DFT results

| formula | symmetry | system | theory | remark | r_min(P–Si), charge state q = -3 [Å] | magnitude of the P displacement from its lattice site for defect charge -3 [Å] |
|---|---|---|---|---|---|---|
| disilicon dinitride oxide (Si2ON2) | Cmc21 | N-site P | HSE | this charge state isn't settled | 2.09 | 2.31 |